1. amorphous InGaZnO4 with a low mass density of 5.53 g cm⁻³, O atom (bonded to 4 In at 2.13 to 2.43 Å), defect-free, quenched sample 3: r2SCAN with semicore states (remark: such values missed their lab check; a learned potential made the glass) nuclear quadrupole coupling constant C_Q of ¹⁷O 3.34 MHz